Calculated properties

| Formula | Symmetry | Theory | Result |
|---|---|---|---|
| double perovskite UMgBa2O6 | - | DFT (r2SCAN) | mean Bader basin volume (Ba) 22.6 Å³; mean Bader basin volume (Mg) 4.7 Å³; mean Bader basin volume (U) 13.5 Å³; mean Bader basin volume (O) 14.0 Å³ |
| Sr2CoAuN | P4/mmm | DFT (r2SCAN) | mean Bader basin volume (Sr) 18.3 Å³; mean Bader basin volume (Co) 18.9 Å³; mean Bader basin volume (Au) 34.1 Å³; mean Bader basin volume (N) 14.6 Å³ |
| tetragonal BiInY | I4/mmm, No. 139 | r²SCAN+rVV10 | mean Bader basin volume (Y) 17.7 Å³; mean Bader basin volume (In) 26.0 Å³; mean Bader basin volume (Bi) 40.6 Å³ |
| Pd9AuIn2 | P4/mmm | DFT (r2SCAN) | mean Bader basin volume (Pd) 15.9 Å³; mean Bader basin volume (Au) 17.4 Å³; mean Bader basin volume (In) 14.4 Å³ |
| Ce2Co15Ga2 | R-3m | DFT (r2SCAN) | mean Bader basin volume (Ce) 18.1 Å³; mean Bader basin volume (Co) 12.4 Å³; mean Bader basin volume (Ga) 12.8 Å³ |
| orthorhombic PdSb2 (palladium diantimonide) | Pnnm, No. 58 | DFT (r2SCAN) | mean Bader basin volume (Pd) 20.0 Å³; mean Bader basin volume (Sb) 25.9 Å³ |
| hexagonal BiY2As | P6_3/mmc, No. 194 | r²SCAN+rVV10 | mean Bader basin volume (Y) 16.5 Å³; mean Bader basin volume (Bi) 42.9 Å³; mean Bader basin volume (As) 35.5 Å³ |
| KMnTiS3 | P-1 | DFT (r2SCAN) | mean Bader basin volume (K) 20.9 Å³; mean Bader basin volume (Mn) 11.9 Å³; mean Bader basin volume (Ti) 10.1 Å³; mean Bader basin volume (S) 28.8 Å³ |
| monoclinic AlBa5I5 | C2/m, No. 12 | r²SCAN+rVV10 | mean Bader basin volume (Ba) 32.3 Å³; mean Bader basin volume (Al) 61.9 Å³; mean Bader basin volume (I) 57.4 Å³ |
| orthorhombic CaSiN2 (calcium silicon nitride) | Pbca, No. 61 | DFT (r2SCAN) | mean Bader basin volume (Ca) 12.2 Å³; mean Bader basin volume (Si) 3.3 Å³; mean Bader basin volume (N) 16.4 Å³ |
| monoclinic SnLiCsTe2 | C2/m, No. 12 | r²SCAN+rVV10 | mean Bader basin volume (Cs) 41.5 Å³; mean Bader basin volume (Li) 3.9 Å³; mean Bader basin volume (Sn) 35.8 Å³; mean Bader basin volume (Te) 53.6 Å³ |
| triclinic Np3CoTl2O12 | P-1, No. 2 | r²SCAN+U | mean Bader basin volume (Tl) 35.1 Å³; mean Bader basin volume (Co) 7.8 Å³; mean Bader basin volume (Np) 14.1 Å³; mean Bader basin volume (O) 15.6 Å³ |
| Na2GeOsO6 | P1 | DFT (r2SCAN) | mean Bader basin volume (Na) 8.2 Å³; mean Bader basin volume (Ge) 6.4 Å³; mean Bader basin volume (Os) 10.4 Å³; mean Bader basin volume (O) 14.3 Å³ |
| monoclinic Pd2Ni3Se8 | C2/m, No. 12 | DFT (r2SCAN) | mean Bader basin volume (Ni) 10.7 Å³; mean Bader basin volume (Pd) 17.8 Å³; mean Bader basin volume (Se) 22.5 Å³ |
| LiMgPdSn-type GaCoFeMn | - | DFT (r2SCAN) | mean Bader basin volume (Mn) 11.0 Å³; mean Bader basin volume (Fe) 12.2 Å³; mean Bader basin volume (Co) 12.6 Å³; mean Bader basin volume (Ga) 12.8 Å³ |
| C20H11Cl2F3N4 | P-1 | r²SCAN+rVV10 | mean Bader basin volume (C) 10.0 Å³; mean Bader basin volume (H) 6.6 Å³; mean Bader basin volume (N) 16.5 Å³; mean Bader basin volume (Cl) 29.7 Å³; mean Bader basin volume (F) 15.6 Å³ |